First-principles data

According to optB88-vdW, a (001)-oriented Cu1 S1 Sc2 surface (Cmcm) (slab thickness = 11.2 Å) (remark: doubtful: it includes the strain energy of another functional's geometry) has a surface energy per unit area of 1.5 J m-2.

At the PBEsol+D3(BJ) level, a (110)-oriented Li2 O1 surface (Fm-3m) (slab thickness = 11.3 Å) (remark: doubtful: it includes the strain energy of another functional's geometry) shows a surface energy per unit area of 1.6 J m-2.

At the HSE06 level, the (100) surface of RhSn4 (P4/nbm) (12.6 Å film) (remark: doubtful: it includes the strain energy of another functional's geometry) shows a surface energy per unit area of 1.0 J m-2.

According to AM05, a (110)-oriented cubic Rb3Bi surface (Fm-3m) (slab thickness = 12.6 Å) has a surface energy per unit area of 0.2 J m-2.

At the SevenNet-0 (machine-learned potential) level, a (010)-oriented La2 O5 Sn1 surface (Pbam) (slab thickness = 9.7 Å) shows a surface energy per unit area of 1.0 J m-2.

At the rev-vdW-DF2 level, a (010)-oriented Cu1 Ge2 Sc2 surface (C2/m) (slab thickness = 8.1 Å) (remark: doubtful: it includes the strain energy of another functional's geometry) shows a surface energy per unit area of 1.7 J m-2.

According to PBEsol, a (010)-oriented ordered LaGa0.5Al2.5 surface (Amm2) (slab thickness = 13.2 Å) has a surface energy per unit area of 1.3 J m-2.

According to HSE06, a (11-20)-oriented Ag3 Ge1 Mg4 surface (R-3m) (slab thickness = 9.3 Å) (remark: doubtful: it includes the strain energy of another functional's geometry) has a surface energy per unit area of 0.7 J m-2.

At the mBEEF level, a (010)-oriented Co1 Nb1 P1 surface (Pnma) (slab thickness = 5.4 Å) (remark: doubtful: it includes the strain energy of another functional's geometry) shows a surface energy per unit area of 2.6 J m-2.

According to r2SCAN, a (100)-oriented Al2 Ni3 surface (Fdd2) (slab thickness = 4.2 Å) has a surface energy per unit area of 2.1 J m-2.

According to PET-MAD-S 1.6 (machine-learned potential), the (110) surface of YAlSi (I41md) (7.2 Å film) has a surface energy per unit area of 1.1 J m-2.

At the r2SCAN level, a (311)-oriented Ag3 Pt1 surface (Pm-3m) (slab thickness = 4.8 Å) shows a surface energy per unit area of 1.3 J m-2.

According to PBEsol, the (010) surface of LaN2 (C2/c) (6.1 Å film) has a surface energy per unit area of 1.1 J m-2.

At the PBEsol+SOC level, the (100) surface of BaCoTe2O8 (C2/m) (8.5 Å film) (remark: doubtful: it includes the strain energy of another functional's geometry) shows a surface energy per unit area of 0.2 J m-2.

According to PBEsol, a (110)-oriented rocksalt InAs surface (slab thickness = 4.0 Å) has a surface energy per unit area of 0.5 J m-2. Measurements on InAs (F-43m) find a surface energy of 0.43 J/m² (single crystal, (110) face, indentation).

According to HSE06, a (001)-oriented Ag1 Sc1 Te2 surface (P-42_1m) (slab thickness = 13.7 Å) has a surface energy per unit area of 0.3 J m-2.